Computed values

CsRbNa4B2O6 [Pmm2]; r2SCAN meta-GGA (remark: doubtful: it includes the strain energy of another functional's geometry); E_mix (ref. CsNa2BO3 and RbNa2BO3, both Pmmn): 1.533 meV atom⁻¹